Simulation summary

At the DFT (r2SCAN) level, AuSbSn2 [R-3m] (+1% biaxial strain in the (0001) plane) shows an atomic volume of 25.9 Å3/atom.
At the DFT-PBEsol level, Ga4PSb3 [Cm] (-1.6% biaxial strain in the (001) plane) shows an atomic volume of 25.7 Å3/atom.